Simulation summary

AlBNP in P-6m2 by PET-OMat-S+D3(BJ) (machine-learned potential) => formation energy -0.47 eV per atom